formula, symmetry, case, method, remark, result
ZnO (zinc oxide), -, "point defect Nᵢ, charge +2, spin 1/2, about Cs symmetry, nucleus: Zn with 3 O at 1.92 to 1.93 Å, 2.92 Å from the atom with the most spin, mean of 2 alike", DD-PBE0 on HSE06 geometries, this charge is never the stable one, eQV_zz/h (⁶⁷Zn) 42.4 MHz; Voronoi spin population of the atom 0.005 electrons
uncovered TiN(100) compared with amorphous SiO₂ having an OH density of 4.1 nm⁻², -, "initial uptake of trimethylindium with no inhibitor, precursor partial pressure 10 Pa", transition-state theory on r²SCAN+rVV10 (no better than guessing on published processes), "this method missed its lab check on sticking probabilities; first steps on ideal surfaces, not a film's selectivity; one patch of a glass that a learned potential made; the limits are for a further step that takes 1 s or no time; the slab has a lower form; this approach missed its lab check on selectivity", lower end of the estimated range of log10 of the TiN(100) versus SiO₂ uptake-rate ratio at 150 °C -4.1; lower end of the estimated range of log10 of the TiN(100) versus SiO₂ uptake-rate ratio at 250 °C -6.8; lower end of the estimated range of log10 of the TiN(100) versus SiO₂ uptake-rate ratio at 350 °C -7.6; upper-bound log10 uptake-rate ratio TiN(100)/SiO₂ at 150 °C 0.0; upper-bound log10 uptake-rate ratio TiN(100)/SiO₂ at 250 °C 0.1; upper-bound log10 uptake-rate ratio TiN(100)/SiO₂ at 350 °C 0.4
"a-InGaZnO₄ (low density, 5.53 g/cc)", -, "O atom (neighbours Ga at 1.94 Å (which has 3 O), Ga at 1.94 Å (4 O), Zn at 2.17 Å (4 O), In at 2.27 Å (4 O); 2.7 Å from the defect) at an O vacancy holding one H (charge +1; as H on metal; the missing O was bonded to 1 In and 2 Ga; nearest metals Ga at 1.8 Å, Ga at 1.8 Å, In at 2.2 Å, Zn at 3.4 Å and In at 3.4 Å)", r²SCAN, "not checked against measurements; a learned potential made the glass; without the cell's charged background, about 0.2 eV higher per unit of positive charge; with the core hole its sign may differ", initial-state oxygen 1s core-electron binding energy minus its mean value in the film without defects 1.59 eV; initial-state O 1s core-level shift (CLS) from the same atom's binding energy in the pristine structure 0.44 eV
the reaction Al(EtCp)Cl2* → Al(EtCp)Cl* + Cl* on Al-terminated RuAl(100), -, -, rev-vdW-DF2, this method puts whole depositions too far uphill, energy of reaction with all species adsorbed separately 0.39 eV
180° domain wall on the (100) plane of Pca2_1 ZrO₂, -, "tetragonal mode not reversed, polar layers unshifted, strain ⊥ P: 0% along a, -3% along b", PBEsol, not checked against measurements, "domain wall formation energy (DWE) 270 mJ/m²; barrier for rigid one-step wall motion, O staying in its cation tetrahedron 78.6 mJ/m²; change of P across the DW, with O remaining inside its cation tetrahedron 121.6 μC cm⁻²"
non-crystalline In–Ga–Zn oxide with [In]:[Ga]:[Zn] = 2:2:1, -, "Zn atom (bonded to 4 O at 1.93 to 2.00 Å), quenched, defect-free, sample ID 3", r²SCAN with semicore states, such values missed their lab check; a learned potential made the glass, ⁶⁷Zn quadrupolar coupling constant C_Q 16.1 MHz
amorphous HfO2 with 6.7 OH per nm², -, "reaction O-H* + Hf(NMe2)4 → O-Hf(NMe2)3* + HNMe2 (Hf(NMe2)4 = tetrakis(dimethylamido)hafnium) at a full inhibitor layer of hexafluoroacetylacetone (enol) (bound by Hhfac + OH* → C5HO2F6* + H2O; 2.5 per nm²), 1.19 nm² cell, gas at 10 Pa", transition-state theory on r²SCAN+rVV10, "not checked against measurements; a surface atom is drawn up, over an unknown barrier; an unconfirmed saddle; one patch of a glass that a learned potential made; with estimated vibrations", "base-10 logarithm of the per-site net rate in s⁻¹ at 150 °C, assuming no competing reactions -23.0; base-10 logarithm of the per-site net rate in s⁻¹ at 250 °C, assuming no competing reactions -19.7; base-10 logarithm of the per-site net rate in s⁻¹ at 350 °C, assuming no competing reactions -17.3"
ZrCuSi₂, No. 129, geometry optimized at the r²SCAN level, r²SCAN, -, "ρ₀λ product along a (constant mean free path approximation) 13.3 ×10⁻¹⁶ Ω m²; (ρ₀λ)_c, constant mean free path 22.8 ×10⁻¹⁶ Ω m²; product of bulk resistivity and electron mean free path ρ0λ (constant λ, conductivity averaged over directions) 15.4 ×10⁻¹⁶ Ω m²"
polar orthorhombic (Pca21) HfO2 with Ni on 9.38% of the cation sites and compensating vacancies on 4.69% of the O sites, -, "stress-free, one quasi-random Hf29Ni3O61 cell, uniform polarization reversal through the tetragonal structure", r²SCAN+rVV10, an electronic state is unsure, VTS per cation 32.76 Å3; calculated energy band gap (at the transition state) 1.40 eV
polar orthorhombic (Pca21) Hf0.5Zr0.5O2, -, "(011) film at 0% biaxial strain, one quasi-random Hf16Zr16O64 cell, single domain, axis 1 the long one and 3 along the polarization as counted from fluorite", PBEsol, not checked against measurements, elastic modulus C44 87 GPa; elastic modulus C55 89 GPa; elastic modulus C66 128 GPa
gas-phase reaction SeMe(OMe) → SeMe + OMe, -, -, a collision-limit estimate on PBE0-D3(BJ), not checked against measurements, log10 of the upper-bound first-order rate constant (s⁻¹) in the high-pressure limit at 200 °C -5.0; log10 of the upper-bound first-order rate constant (s⁻¹) in the high-pressure limit at 300 °C -1.0; log10 of the upper-bound first-order rate constant (s⁻¹) in the high-pressure limit at 400 °C 1.8
reaction Ru(cyclo[C(CHCH3)CHCHCHCH])(EtCp)* → Ru(EtCp)* + cyclo[C(CHCH3)CHCHCHCH]* on Ru/Si-terminated CsCl-type RuSi(110), -, -, rev-vdW-DF2, this method puts whole depositions too far uphill, energy of reaction with all species adsorbed separately -0.86 eV
wurtzite GaN alloyed with La at 16.7% of the cation sites, -, "(0001) film, biaxial strain ε = +2%, one Ga₄₀La₈N₄₈ quasirandom cell, no domain walls", r²SCAN+rVV10, -, electronic (clamped-ion) part of the piezoelectric coefficient e33 -0.88 C/m²; e33 (internal-strain contribution) 2.04 C/m²; clamped-ion elastic constant C33 353 GPa
HfZrO₄ (HZO), No. 65, point defect Ti_Zr, G0W0 from r²SCAN + r²SCAN relaxation energies, less sure for a partly filled d or f shell; the host's gap may be too narrow; not converged with the cell's size; not checked against measurements, (0/−1) charge transition level above the VBM 3.92 eV
self-trapped holes (a peroxide at charge +2) in amorphous In-Zn oxide (In:Zn = 2:1), -, "Fermi level at the conduction band minimum, against the perfect film", HISS, "a learned potential made the glass; not checked against measurements, and a related check on crystals missed", standard deviation over sites at the top of the valence band of the formation energy (charge +2) 0.25 eV
gaseous RuF2Cl⁻, -, "quintet, anion of: chlorodifluororuthenium", PBE0-D3(BJ)//ωB97X-D3(BJ), -, electronic energy of the S = 1 state relative to the S = 2 state 0.23 eV
pristine CoSi₂(111) terminated by a complete Si–Co–Si triple layer, -, "surface Si atom (bonded to H, 3 Co and 2 Si; level with the adsorbate-free surface's top heavy atom) beside reacted trisilylamine (split into H7NSi3 (on Co and Si), H (on Co) and H (on Co and Si)), adsorbed at an areal density of 0.91/nm²", PBEsol ΔSCF on r²SCAN+rVV10 geometries, "its lab check passed, but had no case like this; other products may be lower", "Si 2p3/2 binding energy (referenced to the Fermi level, calibrated to one measured line) 99.38 eV; Si 2p3/2 binding energy shift relative to the substrate peak -0.19 eV"
bare Cu(111), -, "reaction [C5H7O2]* + HfI4 → I* + [C5H7O2]HfI3* at a full inhibitor layer of acetylacetone (enol) (bound by Hacac → C5H7O2* + ½ H2; 2.7 per nm²), 1.48 nm² cell, gas at 10 Pa", transition-state theory on rev-vdW-DF2//r²SCAN+rVV10, "not checked against measurements; a product has no bond to the surface, and might desorb; from a constrained structure, not a true saddle; the top may be a constrained point on the way into the layer; with estimated vibrations", "base-10 logarithm of the per-site net rate in s⁻¹ at 150 °C, assuming no competing reactions -1.4; base-10 logarithm of the per-site net rate in s⁻¹ at 250 °C, assuming no competing reactions -1.6; base-10 logarithm of the per-site net rate in s⁻¹ at 350 °C, assuming no competing reactions -1.6"
gas-phase dissociative electron attachment e⁻ + W(NtBu)2(NMe2)2 → W(NtBu)2(NMe2) + NMe2⁻, -, -, ωB97M-V//ωB97X-D3(BJ), not checked against measurements, 0 K thermochemical limit for the reaction 3.15 eV
"SiBr₃Cl(ads) on Si-terminated WSi₂(112), tetragonal phase", -, -, rev-vdW-DF2, this method missed its lab check, "chemisorption or physisorption energy (negative if bound) -0.52 eV; formation energy referenced to gas-phase HCl, SiH₄, HBr and H₂ -3.55 eV"
gaseous RhCp(C2H4)2, -, name: (cyclopentadienyl)bis(ethylene)rhodium, binary-encounter-Bethe (BEB) theory on Hartree-Fock orbitals with an ωB97M-V threshold, not checked against measurements; Hartree-Fock's electronic state may differ from DFT's, Maxwellian EII rate coefficient at kT_e = 2 eV 1.2e-15 m³/s; Maxwellian EII rate coefficient at kT_e = 3 eV 7.3e-15 m³/s; Maxwellian EII rate coefficient at kT_e = 5 eV 4e-14 m³/s; Maxwellian EII rate coefficient at kT_e = 10 eV 1.9e-13 m³/s
gaseous Rh(CO)4, -, name: tetracarbonylrhodium, ωB97M-V//ωB97X-D3(BJ), -, Rh 4d character of the excess-electron orbital in the relaxed anion 48 %; C 2p character of the excess-electron orbital in the relaxed anion 22 %; O 2p character of the excess-electron orbital in the relaxed anion 13 %; C 2s character of the excess-electron orbital in the relaxed anion 12 %; excess-electron MO fraction outside the free atoms' occupied AO shells (optimized anion) 5 %; RMS radius of the excess-electron orbital in the relaxed anion 1.8 Å
a single Co adatom on bare β-Si3N4(0001), -, unreacted with the surface, rev-vdW-DF2, "the same calculation in r2SCAN+rVV10 missed its lab check; the surface is metastable, as it has a lower form", E_bind vs. free atom (> 0 if bound) 4.53 eV
non-crystalline In–Ga–Zn oxide with [In]:[Ga]:[Zn] = 1:3:2, -, "O atom (bonded to 2 Ga and 2 Zn; 3.79 Å from the defect) at an O vacancy holding one H (charge -1; as H on metal; the missing O was bonded to 2 In, 1 Ga and 1 Zn; nearest metals In at 2.0 Å, In at 2.2 Å, Ga at 2.2 Å, Zn at 2.3 Å and Ga at 3.5 Å)", HSE06 on r²SCAN geometries, "such values missed their lab check; a learned potential made the glass; metals trap two of the electrons, and in HSE06 such forms are almost never as stable as charge +1; the sign means little, as η is near 1", ¹⁷O quadrupole coupling C_Q (eQV_zz/h) 3.16 MHz
clean germanium (001) surface with a 2×1 reconstruction, -, "reaction GeCl4(g) → GeCl3* + Cl* (dissociative adsorption; the two halves go to facing atoms of two dimer rows) at whichever two nearby dimer atoms give the lowest path (bare Ge and bare Ge), 2.56 nm² supercell", r²SCAN+rVV10, this method missed its lab check on barriers; a barrierless path may exist, "activation energy from the adsorbed state 0.19 eV; ETS − E(separated reactants) -0.27 eV; reverse barrier 1.79 eV; maximum uphill energy along the reaction pathway, from any state to any later one 0.19 eV"
InAl7N8, Cm, "Bi on Al's site, an ordered alloy, on the 2a site with 4 N neighbours at a mean 1.91 Å", HSE06, -, "zero-phonon transition energy for electron capture by the q = +1 defect 2.31 eV; reorganization energy for electron capture by the q = +1 defect 0.68 eV; ⟨ħω⟩ (e⁻ capture, initial q = +1) 78 meV; lower bound on the Huang–Rhys factor S for electron capture in charge state +1 8.7; classical activation energy for non-radiative electron capture by a centre of charge +1 0.98 eV; vertical emission energy for radiative electron capture by the +1 state 1.63 eV"
(101) surface of α-cristobalite SiO₂ bearing 2.4 trimethylsiloxy and 2.4 OH groups per square nanometer, -, "surface C atom (bonded to 3 H, and to N of the adsorbate; 5.4 Å above the adsorbate-free surface's top heavy atom) beside reacted Sn(NMe2)4 (split into C4H12N2Sn (with no bond to the surface), C2H6N (on Si) and C3H9N (with CH3 from the slab, with no bond to the surface)), adsorbed at an areal density of 0.61/nm²", r²SCAN on r²SCAN+rVV10 geometries, one of several forms of this termination; other products may be lower, "net Bader charge of the carbon atom in the ground state 0.32 e; C Bader charge (core-hole state, incl. hole charge) -0.79 e"
"interstitial H near the Si₀.₅Ge₀.₅/Si(001) interface, with the Si₀.₅Ge₀.₅ pseudomorphic", -, "distance from interface 1 7.4 Å into Si₀.₅Ge₀.₅, charge +1 structure bonded to 1 Ge + 1 Si, charge -1 structure bonded to 1 Si", HSE06, one site in one model; a metastable level; this method missed its lab check; includes rebonding, "Franck–Condon (vertical) charge transition level, +1 → 0, above the Si₀.₅Ge₀.₅ valence band edge 0.58 eV; reorganisation energy released in charge state 0 after vertical charge transition from +1 0.06 eV; mass-weighted atomic displacement on charge capture or emission, ΔQ (+1/0) 6.0 amu^½ Å"
adsorbed N₂H₄ on a hydroxylated rutile SnO₂(110) slab with 4.7 terminal OH and 4.7 bridging OH per square nanometre, -, "not dissociated, surface concentration 0.78E14 cm-2", r²SCAN+rVV10, -, shortest H···N hydrogen-bond distance (surface O-H donor) 1.66 Å; largest Δr(N–N) upon adsorption 0.008 Å; largest change in N-H bond length on adsorption 0.006 Å
gas-phase reaction AlCl2(OiPr) → AlCl(OiPr) + Cl, -, -, ωB97M-V//PBE0-D3(BJ), not checked against measurements, ΔH_diss(298 K) of the bond 498.4 kJ mol⁻¹; reaction free energy at 298 K and 1 bar 457 kJ mol⁻¹; reaction free energy at 500 K and 1 bar 429 kJ mol⁻¹; reaction free energy at 700 K and 1 bar 401 kJ mol⁻¹
gas-phase reaction HF + SiH(NH2)3 → H2 + SiF(NH2)3, -, second reactant: a molecular model of a hydride on nitride; surface modeled: silicon nitride, CCSD(T)//ωB97X-D3(BJ), not checked against measurements, activation enthalpy at 298 K relative to the separated reactants on the singlet surface 90.1 kJ mol⁻¹
"OH⁻ formation from gaseous SiF₂(OH)₂ by electron-induced ion-pair dissociation, leaving SiF₂(OH)⁺", -, -, ωB97M-V//ωB97X-D3(BJ), not checked against measurements, 0 K thermochemical limit for the reaction 12.35 eV